rev-vdW-DF2 run on Ru(PF3)4 adsorbed on Ru(0001) precovered with 2.5 I per nm², 1.59 nm² cell (remark: an adsorbed state may be short-lived; the layer has a lower arrangement that the search missed; the search may have missed a lower arrangement of the layer) finished: shortest bond from adsorbate Ru to surface Ru = 2.66 Å, shortest bond from adsorbate P to surface Ru = 2.34 Å, shortest bond from adsorbate F to surface Ru = 2.33 Å, longest Ru-P bond length within the adsorbate = 2.42 Å, longest F-P bond length within the adsorbate = 1.69 Å